Simulation summary

r²SCAN predicts that Ti₃GeO (space group No. 221) (keeping the Ti₃PbO lattice) has a density of states N(E) averaged over approximately EF ± 0.2 eV of 0.690 states/eV per atom, a spin polarization near the Fermi level of -9.31 %, a VRH shear modulus G of 58.31 GPa, an E_VRH of 140.2 GPa, a C11 of 172.3 GPa and a C12 of 31.34 GPa.

MN15-L gives Ge₃Si₄C₃ (space group No. 8) (at 8 GPa) (remark: doubtful: the cell's symmetry or starting geometry may have kept it from a lower structure) a density of states N(E) averaged over approximately EF ± 0.2 eV of 0.131 states/eV per atom.